Calculated properties

| Compound | Space group | System | Functional | Remark | Result |
|---|---|---|---|---|---|
| Hf2TiS4Se2 | C2/m, monoclinic | isolated sheet, thickness of 2 layers | HSE12s | - | ionization potential 6.39 eV |
| Ti2NbPt3 | Imma | (001) surface, 5.9 Å film | r2SCAN | - | avg. NN distance r_NN 2.756 Å; distance between the top and bottom atomic planes of the slab 4.075 Å; minimum atomic pair distance r_min 2.728 Å |
| Mg2LaPd (001) surface | Cmcm, orthorhombic | t_film = 12.4 Å | r2SCAN | - | DOS within ~0.2 eV of E_F 0.440 states/eV per atom |
| Ti3Ir (110) surface | Fm-3m, cubic | t_film = 6.6 Å | r2SCAN | - | E_surf 2.13 J/m2 |
| Mn3Ir (111) surface | Pm-3m, cubic | t_film = 6.2 Å | rev-vdW-DF2 | doubtful | electron work function 5.29 eV |
| Hf5CN4 | I4/mmm | neutral N vacancy (site 1 of 2), 50-atom cell | r2SCAN | - | DOS within ~0.4 eV of E_F 0.264 states/eV per atom |
| CsHg2GaSe4 | - | (001) surface slab, about 9 Å thick, orientation given in the ordered crystal's axes, with cadmium in place of the outermost mercury | vdW-DF3-opt2 | - | calculated band gap E_g 1.56 eV |
| ZrTi2AgN | P4/mmm, tetragonal | neutral interstitial N (N_i), 30-atom simulation cell | r2SCAN+D3(BJ)-ATM | - | DOS within ~0.4 eV of E_F 0.632 states/eV per atom |
| InSbCl6 | P312, trigonal | - | r2SCAN+D4 | - | calculated maximum bandgap in the neighbourhood of the Fermi energy 3.098 eV; calculated ε(lowest unoccupied) − ε(highest occupied) 3.098 eV |
| La2Ir3PdSi4 | P-4m2 | neutral La vacancy, 30-atom cell, from the pure elements | optB88-vdW | doubtful: it includes the strain energy of another functional's geometry | formation enthalpy 4.44 eV |
| Ta2MoN3 (10-10) surface | P-62m, hexagonal | t_film = 13.4 Å | PBEsol | - | electron work function 4.63 eV |
| NbV2Mo | P4/mmm | neutral Nb-on-Mo antisite, 32-atom cell | r2SCAN | - | average outward displacement of the defect's nearest neighbors 0.040 Å; largest host-atom relaxation distance 0.040 Å |
| scandium monogermanide (ScGe) | Pnma, orthorhombic | - | MVS | - | DOS within ~0.2 eV of E_F 0.392 states/eV per atom |
| Ti2Pt12ZnGa | I4/mmm | - | MS-B86bl | - | DOS within ~0.4 eV of E_F 0.523 states/eV per atom |
| Hf2CSe (11-20) surface | R3m, rhombohedral | t_film = 10.1 Å | HSE03 | doubtful: it includes the strain energy of another functional's geometry | E_surf 2.18 J/m2 |
| Na2ScCrO4 | P2/m | neutral O vacancy (6-fold site), 32-atom cell | AK13 | - | total spin moment per cell 12 Bohr magnetons; highest spin magnetic moment among all atomic sites 3.496 Bohr magnetons |
| Cd6S5Se | Pmmm, orthorhombic | substitutional I impurity at the S site (I_S) (site 3 of 3), site fraction 1/20 | PBEsol | - | substitution energy 0.14 eV |
| LuTeH | P-6m2, hexagonal | - | PET-OMAD-S (machine-learned potential) | - | C44 60.46 GPa; ν_H 0.240; aggregate compressional wave velocity V_P 3.643 km s⁻¹; polycrystalline shear wave velocity 2.130 km s⁻¹; Debye temperature (elastic) 269.0 K |
| CsCaMnCl6 | C2 | (100) surface, 6.9 Å film | LDA | doubtful: it includes the strain energy of another functional's geometry | E_surf 0.20 J/m2 |
| ferroelectric LiNbO3 | R3c | B substituting for Li, 1 in 8 | MACE-MPA-0 (machine-learned potential) | - | substitution energy 0.48 eV |
| RuPdNi2B2 | Fmm2, orthorhombic | - | PBEsol | - | V/N 10.0 Å³ per atom |
| Pb6STe5 | P-3m1 | - | vdW-DF-cx | - | calculated band gap E_g 0.63 eV |
| TlZnCl3 | C2/m, monoclinic | neutral Tl vacancy (V_Tl), supercell size: 30 atoms, reference: pure elements | HSE06 | doubtful: it includes the strain energy of another functional's geometry | formation enthalpy 3.07 eV |
| BaPdIn (10-10) surface | P-62m, hexagonal | t_film = 13.4 Å | r2SCAN+D3(BJ) | doubtful: it includes the strain energy of another functional's geometry | E_surf 0.78 J/m2 |